compound  symmetry  method  formation enthalpy [eV/atom]
GaY2Ag  Fm-3m  r2SCAN  -0.55
Ta2TiMoP4  P3m1  vdW-DF3-opt1  -0.94
Sn6SiC  P3m1  MS0  0.53
Cd2HgZnS4  Amm2  r2SCAN  -0.70